{"formula": "aqueous oxidation of the Si-Si bond of Si(GeH3)2(OH)-SiH3 (a cluster model of SiGe) by peracetic acid", "case": "3 further explicit waters, etchant at 1 mol/L, multistep oxidation", "xc": "ωB97M-V/SMD//B3LYP-D4", "remark": "this method missed its lab check; the change with temperature is unreliable", "ΔG‡(80 °C, largest rise from reactants or any earlier minimum) [kJ/mol]": 102.3, "log10 of the per-bond transition state theory rate in s⁻¹ at 80 °C in 1 M etchant": -2.3}